Computed values

DFT-LDA run on PdPtSe4 (P21/c) finished: calculated band-gap energy = 0.00 eV
DFT (r2SCAN) run on FeO5PZn (No. 2), neutral Fe-on-Zn antisite, supercell of 32 atoms finished: mean outward relaxation of the nearest neighbours around the defect = 0.000 Å, max. displacement of host atoms = 0.463 Å
PET-MAD-S 1.6 (machine-learned potential) run on IrPt (No. 141) finished: cell volume per atom = 14.7 A^3/atom
DFT (PBEsol) run on Ge7Sb (R3m) finished: formation energy = 0.22 eV/atom